[r2SCAN+rVV10] a (110) superlattice of rutile TiO2 and ZrO2, 3 and 1 cation planes in turn, stress-free, space group Pm (remark: not checked against measurements; the rutile cell can't hold a distortion that may lower it; functionals give different space groups): ⟨Ti–X⟩ bond length = 1.952 angstrom, minimum first-shell bond length R_min of Ti = 1.825 angstrom, effective coordination number (ECoN) of Ti = 5.4, greatest distance of any Ti atom from its ideal site = 0.22 angstrom, ⟨Zr–X⟩ bond length = 2.049 angstrom, minimum first-shell bond length R_min of Zr = 2.016 angstrom
[r2SCAN+rVV10] TiO2 crystallized in the anatase phase, I41/amd structure, constrained to the CaRuO3 lattice in the (001) film plane (remark: not checked against measurements): ⟨Ti–X⟩ bond length = 1.953 angstrom, minimum first-shell bond length R_min of Ti = 1.945 angstrom, effective coordination number (ECoN) of Ti = 6, greatest distance of any Ti atom from its ideal site = 0.00 angstrom, greatest distance of any O atom from its ideal site = 0.02 angstrom
[r2SCAN+rVV10] anatase-type TiO2 containing 2 interstitial H and 2 Ti-site Y for every 8 formula units, energetically preferred among sampled configurations, mechanically free, P1 structure (remark: not checked against measurements; the anatase cell is partly reconstructed): ⟨Ti–X⟩ bond length = 1.911 angstrom, effective coordination number (ECoN) of Ti = 5.1, ⟨Y–X⟩ bond length = 2.312 angstrom, effective coordination number (ECoN) of Y = 6.6, ⟨H–X⟩ bond length = 1.040 angstrom, effective coordination number (ECoN) of H = 1.1
[r2SCAN+rVV10] TiO2 crystallized in the anatase phase, coherently strained (001) film, biaxial ε∥ = -1%, I41/amd symmetry (remark: not checked against measurements): ⟨Ti–X⟩ bond length = 1.938 angstrom, minimum first-shell bond length R_min of Ti = 1.916 angstrom, effective coordination number (ECoN) of Ti = 5.9, greatest distance of any Ti atom from its ideal site = 0.00 angstrom, greatest distance of any O atom from its ideal site = 0.02 angstrom
[r2SCAN+rVV10] brookite TiO2 with 1 Ce for Ti in 8 formula units, stress-free, space group P1 (remark: not checked against measurements; the brookite cell's phonons weren't tested): ⟨Ti–X⟩ bond length = 1.942 angstrom, effective coordination number (ECoN) of Ti = 5.6, ⟨Ce–X⟩ bond length = 2.210 angstrom, effective coordination number (ECoN) of Ce = 5.9
[r2SCAN+rVV10] brookite TiO2 supercell of 8 formula units with 2 Ti replaced by B and 1 O removed, energetically preferred among sampled configurations, mechanically free, P1 structure (remark: not checked against measurements; the brookite cell is partly reconstructed; the brookite cell's phonons weren't tested): ⟨Ti–X⟩ bond length = 1.926 angstrom, effective coordination number (ECoN) of Ti = 5.4, ⟨B–X⟩ bond length = 1.475 angstrom, effective coordination number (ECoN) of B = 3.9
[r2SCAN+rVV10] rutile cell of 8 TiO2 formula units with 2 Ti replaced with Sc and 1 O atom removed, most energetically favorable configuration examined, (101) film epitaxially constrained to the IrO2 lattice, symmetry P1 (remark: not checked against measurements): ⟨Ti–X⟩ bond length = 1.904 angstrom, minimum first-shell bond length R_min of Ti = 1.760 angstrom, effective coordination number (ECoN) of Ti = 5.2, greatest distance of any Ti atom from its ideal site = 0.39 angstrom, ⟨Sc–X⟩ bond length = 2.083 angstrom, minimum first-shell bond length R_min of Sc = 2.047 angstrom
[r2SCAN+rVV10] rutile TiO2 with 1 Mg for Ti and 1 interstitial Mg in 16 formula units, lowest arrangement found, stress-free, space group Cm (remark: not checked against measurements; the rutile cell can't hold a distortion that may lower it): ⟨Ti–X⟩ bond length = 1.934 angstrom, minimum first-shell bond length R_min of Ti = 1.752 angstrom, effective coordination number (ECoN) of Ti = 5.4, greatest distance of any Ti atom from its ideal site = 0.40 angstrom, ⟨Mg–X⟩ bond length = 2.018 angstrom, minimum first-shell bond length R_min of Mg = 1.914 angstrom